Computed values

Q: What does PW91 give for the (11-20) surface of CdZnTe2 (space group R3m) (4.5 Å film)?
A: The conduction band minimum below the vacuum level is 3.2 eV.